compound & case & functional & remark & result \\
\hline
amorphous SiO$_2$ with 4.1 OH/nm² & trimethylaluminium adsorbed on a full inhibitor layer of bis(dimethylamino)dimethylsilane (bound by SiMe2(NMe2)2 + H* → SiC4H12N* + C2H7N; 2.1 per nm²), less one molecule per cell,, lateral cell area: 1.45 nm² & transition-state theory on rev-vdW-DF2//r2SCAN+rVV10 & not checked against measurements; one patch of a glass that a learned potential made; the reference layer relaxed to a lower form; the slab has a lower form; with estimated vibrations & Arrhenius activation energy of molecular desorption (250 °C) 0.96 eV; log10 of the rate constant of molecular desorption in s⁻¹ (150 °C) 6.2; log10 of the rate constant of molecular desorption in s⁻¹ (250 °C) 8.4; log10 of the rate constant of molecular desorption in s⁻¹ (350 °C) 9.9 \\
amorphous Al$_2$O$_3$ with 7.2 OH/nm² & dicarbonyl(cyclopentadienyl)(ethyl)ruthenium adsorbed, lateral cell area: 1.11 nm² & transition-state theory on optB88-vdW//r2SCAN+rVV10 & not checked against measurements; includes a surface proton's move; one patch of a glass that a learned potential made; the slab has a lower form & Arrhenius activation energy of molecular desorption (250 °C) 0.93 eV; log10 of the rate constant of molecular desorption in s⁻¹ (150 °C) 7.3; log10 of the rate constant of molecular desorption in s⁻¹ (250 °C) 9.5; log10 of the rate constant of molecular desorption in s⁻¹ (350 °C) 10.9; log10 of the rate constant of molecular desorption in s⁻¹ (450 °C) 11.9 \\
β-Si$_3$N$_4$(0001) with 6.0 OH/nm² and 6.0 NH/nm² & bis(acetylacetonato)dioxomolybdenum adsorbed, lateral cell area: 1.50 nm² & transition-state theory on r2SCAN+rVV10 & not checked against measurements; the slab has a lower form & Arrhenius activation energy of molecular desorption (250 °C) 1.30 eV; log10 of the prefactor of molecular desorption in s⁻¹ (250 °C) 19.5; log10 of the rate constant of molecular desorption in s⁻¹ (150 °C) 4.0; log10 of the rate constant of molecular desorption in s⁻¹ (250 °C) 7.0; log10 of the rate constant of molecular desorption in s⁻¹ (350 °C) 9.0; log10 of the rate constant of molecular desorption in s⁻¹ (450 °C) 10.4 \\
Ru(0001), with a quarter layer of O in hcp hollows (2×2) & bis(cyclopentadienyl)ruthenium adsorbed, 1.01 nm² cell & transition-state theory on optB88-vdW//r2SCAN+rVV10 & not checked against measurements & Arrhenius activation energy of molecular desorption (250 °C) 0.91 eV; log10 of the rate constant of molecular desorption in s⁻¹ (150 °C) 5.9; log10 of the rate constant of molecular desorption in s⁻¹ (250 °C) 8.0; log10 of the rate constant of molecular desorption in s⁻¹ (350 °C) 9.3; log10 of the rate constant of molecular desorption in s⁻¹ (450 °C) 10.3 \\
amorphous HfO2 with 6.7 OH per nm² & dichlorobis(cyclopentadienyl)hafnium adsorbed on a full inhibitor layer of acetic acid (bound by AcOH + OH* → C2H3O2* + H2O; 6.7 per nm²), less one molecule per cell,, 1.19 nm² cell & transition-state theory on ωB97M-V//r2SCAN+rVV10 & not checked against measurements; a better pose may have been missed; one patch of a glass that a learned potential made; with estimated vibrations & Arrhenius activation energy of molecular desorption (250 °C) 0.77 eV; log10 of the rate constant of molecular desorption in s⁻¹ (150 °C) 8.5; log10 of the rate constant of molecular desorption in s⁻¹ (250 °C) 10.3; log10 of the rate constant of molecular desorption in s⁻¹ (350 °C) 11.4 \\
hydroxylated m-ZrO$_2$($\bar{1}$11) with 4.5 × 10¹⁴ bridging OH/cm² & butanal adsorbed, lateral cell area: 1.33 nm² & transition-state theory on rev-vdW-DF2//r2SCAN+rVV10 & not checked against measurements; includes a rearrangement of the surface & Arrhenius activation energy of molecular desorption (250 °C) 0.94 eV; log10 of the rate constant of molecular desorption in s⁻¹ (150 °C) 6.8; log10 of the rate constant of molecular desorption in s⁻¹ (250 °C) 8.9; log10 of the rate constant of molecular desorption in s⁻¹ (350 °C) 10.4; log10 of the rate constant of molecular desorption in s⁻¹ (450 °C) 11.4 \\
pristine (100) surface of TiN & WCl5 adsorbed on a full inhibitor layer of butanethiol (bound by BuSH → C4H9S* + ½ H2; 5.6 per nm²), lateral cell area: 1.78 nm² & transition-state theory on optB88-vdW//r2SCAN+rVV10 & not checked against measurements; the reference layer relaxed to a lower form; with estimated vibrations & Arrhenius activation energy of molecular desorption (400 °C) 0.59 eV; log10 of the rate constant of molecular desorption in s⁻¹ (250 °C) 11.2; log10 of the rate constant of molecular desorption in s⁻¹ (400 °C) 12.6 \\
clean (110) surface of tungsten & HfCl4 adsorbed on a full inhibitor layer of trimethoxy(propyl)silane (bound by Si(nPr)(OMe)3 → SiC5H13O2* + CH2O* + ½ H2; 2.0 per nm²), lateral cell area: 1.48 nm² & transition-state theory on rev-vdW-DF2//r2SCAN+rVV10 & not checked against measurements; with estimated vibrations & Arrhenius activation energy of molecular desorption (250 °C) 1.57 eV; log10 of the rate constant of molecular desorption in s⁻¹ (150 °C) -0.9; log10 of the rate constant of molecular desorption in s⁻¹ (250 °C) 2.7; log10 of the rate constant of molecular desorption in s⁻¹ (350 °C) 5.1 \\